Calculations on CuBiZrS4 (Imma) with SevenNet-0 (machine-learned potential) (remark: without LO-TO splitting) yield a top optical phonon of 316 cm-1.
With BLYP, we obtain for VSe (P63/mmc) (+2% uniaxial strain along [0001]) (remark: not the ground state; without LO-TO splitting) a top optical phonon of 226 cm-1.
Calculations on SrAuGaN (P4/nmm, No. 129) with PET-MAD-S 1.6 (machine-learned potential) (remark: without LO-TO splitting) yield a top optical phonon of 751 cm-1.
With MACE-MPA-0 (machine-learned potential), we obtain for Mg2Pb3S3Se2 (R-3m, No. 166) (ε_biax = +2% in the (10-10) plane, all other strains zero) (remark: without LO-TO splitting) a top optical phonon of 278 cm-1.
With HSE06, we obtain for SrPd2Zn (R-3m, No. 166) (remark: without LO-TO splitting) a top optical phonon of 195 cm-1.
Calculations on MgZrN2 (R-3m, No. 166) with PBEsol (remark: without LO-TO splitting) yield a top optical phonon of 627 cm-1.
With PET-OMat-S (machine-learned potential), we obtain for MoAu2Cu (P4/mmm) (remark: without LO-TO splitting) a top optical phonon of 186 cm-1.
With r²SCAN, we obtain for AgScSe2 (R-3m, No. 166) (remark: without LO-TO splitting) a top optical phonon of 253 cm-1.